Within r2SCAN, orthorhombic Sr3IrZn3 (Imm2, No. 44) is found to have an E_form of -0.29 eV atom⁻¹.
rhombohedral ZnAlSbTe (R3m, No. 160) was studied in r²SCAN+rVV10, where its E_form equals -0.25 eV atom⁻¹.
tetragonal Be2GeSiN4 (I-4, No. 82) was studied in r²SCAN+rVV10, where its E_form equals -1.13 eV atom⁻¹.
V4AlC3 MAX phase (P63/mmc, No. 194) was studied in OFR2, where its E_form equals -0.63 eV atom⁻¹.
orthorhombic iron disilicide (NM calculation) was studied in r2SCAN, where its E_form equals -0.28 eV atom⁻¹. In experiments on FeSi2 (Cmce), the formation enthalpy is -18.6 kcal/mol (298 K).
orthorhombic ThSc3P4 (Cmmm, No. 65) was studied in r²SCAN+rVV10, where its E_form equals -1.68 eV atom⁻¹.
hexagonal CaP (calcium monophosphide) (P-62m, No. 189) was studied in r2SCAN, where its E_form equals -1.28 eV atom⁻¹.
hexagonal CaIn2P2 (P63/mmc, No. 194) was studied in r2SCAN, where its E_form equals -0.78 eV atom⁻¹.
Within r2SCAN, Ca5Ga2As6 (Pbam) is found to have an E_form of -1.13 eV atom⁻¹.
monoclinic Ba15MgSn8O32 (Cm, No. 8) was studied in r²SCANh, where its E_form equals -2.56 eV atom⁻¹.
Within r2SCAN, orthorhombic Y7Cu2Te2 (Imm2, No. 44) is found to have an E_form of -0.67 eV atom⁻¹.
Within r²SCAN+D4, orthorhombic Hg2SiO4 (Fddd, No. 70) is found to have an E_form of -1.54 eV atom⁻¹.